Simulation summary

r2SCAN ΔSCF gives a Se–Ni defect pair (Se(Si)–Ni(i)) in diamond cubic silicon (No. 227) (charge +2, atom: Ni with 5 Si at 2.31 to 2.42 Å and 1 Se at 2.33 Å, part of the defect) (remark: such values missed their lab check, which had only other elements; one k-point can split like atoms by about 0.3 eV) a Ni 2p XPS chemical shift vs. interstitial Ni (q = 0) of 0.82 eV, an initial-state Ni 2p binding-energy shift with respect to the Ni interstitial with charge 0 of 0.90 eV and a final-state contribution to the Ni 2p core-level shift relative to interstitial Ni in charge state 0 of -0.08 eV.
HSE06 ΔSCF on r2SCAN+rVV10 geometries predicts that an O atom (in Cl2HO3Si; bonded to O and Si) of the adsorbed product of the step O-SiHCl2* + O3 → O-SiCl2(OOOH)* (earlier: SiHCl3 binds at O-H and loses Cl as HCl) on silanol-terminated SiO2 (α-cristobalite, (101) face) with 4.9 single ≡Si–OH sites per nm² (adsorption density 0.61 nm⁻²) (remark: not checked against measurements; the product may have lower forms) has an O 1s core-electron binding energy shift (ΔCEBE) relative to O bound to O in an isolated O3 molecule of -2.71 eV.
DD-r2SCAN predicts that a Ti–N defect pair (Ti(Hf)–N(i)) in m-hafnium oxide (net magnetization 0 μB (q = -1), 1 μB (q = -2), metastable geometry for q = -1) (remark: one charge is never the lowest (negative U); such values missed their lab check) has an emission FWHM at 0 K for electron capture in charge state -1 of 0.57 eV.
DFT (r2SCAN) predicts that decohesion between adjacent (110) planes in boron phosphide (BP) (No. 216) (cleaved between atomic layers 1.60 Å apart, each surface terminated by both B and P) (remark: on a k-mesh that may miss the band edges) has a computed E_g with the two halves rigidly pulled apart by 1.4 Å of 0.32 eV, a computed E_g with the two halves rigidly pulled apart by 1.9 Å of 0.29 eV, a computed E_g with the two halves rigidly pulled apart by 2.6 Å of 0.35 eV and a computed E_g with the two halves rigidly pulled apart by 3.6 Å of 0.34 eV.
hybrid DFT (HSE06) gives a Ta substitutional on Ga in beta-gallium oxide (charge +1, spin 1/2, on the Ga site with 6 O at a mean 2.00 Å, about Cs symmetry, nucleus: O with 3 Ga at 1.89 to 2.08 Å and 1 Ta at 2.14 Å, 2.14 Å from the atom with the most spin, mean of 2 alike) (remark: sensitive to the k-mesh) a ¹⁷O A-tensor eigenvalue of smallest magnitude of -0.82 MHz, an intermediate-magnitude principal value of the ¹⁷O hyperfine tensor of -1.25 MHz, a largest-magnitude principal value of the ¹⁷O hyperfine tensor of -8.18 MHz and a core contribution to the ¹⁷O Fermi contact term of 0.41 MHz.
PBEsol ΔSCF on r2SCAN+rVV10 geometries gives an Ir atom (bonded to 5 C, and to 3 Ir of the surface) of intact adsorbed (1,3-cyclohexadiene)(methylcyclopentadienyl)iridium on bare Ir(111) (coverage 0.98 per nm²) (remark: its lab check passed, but had no case like this; partly dissociated, with a bond stretched by over 18%; less sure for a transition metal in a compound) an Ir 4f7/2 binding energy (referenced to the Fermi level, calibrated to one measured line) of 60.78 eV and a ΔBE(Ir 4f7/2) vs. the substrate peak of -0.02 eV.